crystal, symmetry, system, method, remark, result
W-Co-Ni compound W2Co3Ni3, "R32, no. 155", "(10-10) surface plane, 9.7 Å slab", DFT-PBEsol, -, work function 4.83 eV
La-Co-Zn compound LaCoZn, "P-62m, no. 189", -, DFT-PBEsol, without LO-TO splitting, highest zone-center phonon frequency 206 cm⁻¹
barium oxide Ba4O3, "P-43m, no. 215", "Se dopant on an O site (SeO), 1 of 12 replaced", BEEF-vdW, -, computed widest gap near the Fermi level 1.130 eV; computed gap between filled and empty levels 0.183 eV
SnSiO4, Pmmm, -, revTPSS, -, formation energy -1.96 eV per atom